Simulation summary

TaWN2 [P-6m2], O substituting for N, 25% O
functional: WC+SOC
density of states within about 0.4 eV of the Fermi level: 0.308 states/eV per atom

MgZn5O6 [R3, rhombohedral], Cu(Zn) defect (site 3 of 3), 1/10 substitution
functional: HSE06
calculated gap between filled and empty levels: 2.480 eV
net spin moment of the cell: 1 μB
largest spin moment on one atom: 0.793 μB

RuRh3 [Pm-3m, cubic]
functional: r2SCAN
density of states within about 0.4 eV of the Fermi level: 1.211 states/eV per atom
shear modulus (Hill average): 180.6 GPa
Young's modulus (Hill average): 450.4 GPa
energy of mixing from Ru and Rh in the Fm-3m structure: 9.599 meV/atom
Poisson's ratio (Hill average): 0.247
longitudinal speed of sound in a polycrystal: 6.569 km/s

In4PAs2Sb [Amm2], neutral In vacancy (next to 2 As and 2 P), 32-atom cell, from the pure elements
functional: PBEsol+D3
remark: doubtful: it includes the strain energy of another functional's geometry
defect formation energy: 3.69 eV

rock-salt lead telluride(001) surface [Fm-3m, cubic], 19.3-Å-thick slab
functional: revPBE
remark: doubtful: it includes the strain energy of another functional's geometry
surface energy: 0.07 J/m2

InCu3O2 [R-3m], (0001) surface, 9.7 Å film
functional: PBEsol
surface energy: 0.17 J/m2

WMoS3Te, Ta substituting for W in a sheet, 25% Ta
functional: r2SCAN
height between the outermost atoms: 3.487 Å
mean distance from the doped site to its 4 nearest neighbours: 2.437 Å
change in area per atom: 1.871 %

As2Sb2Br3Cl3I6, 2D slab
functional: PBE
remark: doubtful
ionization energy: 6.82 eV